1. Ca$_2$Pd$_6$P$_3$ [P-62m]: r²SCAN net spin moment 0.00 Bohr magnetons per atom
2. CsSb$_2$F$_7$ [C2/c]: r²SCAN net spin moment 0.00 Bohr magnetons per atom
3. Ca$_2$MnF$_6$ [P-3m1]: r2SCAN+U net spin moment 0.00 Bohr magnetons per atom
4. Sc$_3$GaN [Pm-3m]: r²SCAN net spin moment 0.00 Bohr magnetons per atom
5. PdCrTe$_4$ [P2/m]: r2SCAN+rVV10 net spin moment 0.00 Bohr magnetons per atom
6. Pd$_3$Sb [Pmma]: r²SCAN net spin moment 0.00 Bohr magnetons per atom
7. beta-BiFeO3 [Pnma]: r2SCAN+U+rVV10 net spin moment 0.00 Bohr magnetons per atom [expt.: BiFeO3 (perovskite): saturation moment per atom = 0.01 μB (in a saturating field, 5 K, weak ferromagnetism of canted antiferromagnet, epitaxial film, SQUID magnetometry)]
8. PbMg$_8$Hg$_8$Zn$_{15}$Se$_{32}$ [P-4]: HSEsol net spin moment 0.00 Bohr magnetons per atom
9. Ag4ZnGa [Pnma]: r²SCAN net spin moment 0.00 Bohr magnetons per atom
10. Cd2Si2As3P [C2]: HSE net spin moment 0.00 Bohr magnetons per atom
11. Cs$_2$ZrO$_3$ [Cmcm]: r²SCAN net spin moment 0.00 Bohr magnetons per atom
12. Mg$_7$Cd$_{16}$Zn$_8$VSe$_{32}$ [P1]: r2SCAN+rVV10 (remark: the magnetic order is undecided) net spin moment 0.05 Bohr magnetons per atom